First-principles data

* InGa3N4 (space group P-43m): an optimally tuned hybrid (PBE-based, with a spin-orbit correction) calculated excess of the least direct gap over the band gap, by the optimally tuned hybrid 0.00 eV
* TaMo (space group Imma), (110) surface: r2SCAN work function 3.98 eV
* Tb12P3Se10 (space group R3): r2SCAN density 7.52 g/cm³, energy above competing phases -4 meV/atom, states at Fermi level 0.35 per eV per atom
* Zr2Sn (space group P63/mmc): PBEsol energy of formation -0.55 eV/atom
* Nb5SiSb2 (space group I4/mcm), gap: HSE06, wavelength: 193, period: 100, width: 30, height: 150: Meep, on r²SCAN+rVV10 wire-grid extinction ratio at 193 nm 27.7 dB, wire-grid transmittance at 193 nm 29 %
* nickel dichromate (NiCr2O7) (space group P21/c): r²SCAN+U volume 15.2 Å³/atom
* HgZn3Se4 (space group I-42m), bands: hse06, direction: fastest, kelvin: 300, field: 100, length: 50: ensemble Monte Carlo (on r²SCAN's valleys corrected by HSE06) mean velocity of electrons over their first 50 nm at 100 kV/cm 3.92 10⁷ cm/s, electron mobility along the field by Monte Carlo 1000 cm²/(V s)
* YScFe4 (space group F-43m): PBEsol phonon-limited resistivity at 300 K along the best direction 23.21 μΩ cm, mean spin polarisation of a current that phonons alone scatter -7 %, size of the mean spin polarisation of a current that phonons alone scatter 7 %, largest spin polarisation along any direction of a current that phonons alone scatter 7 %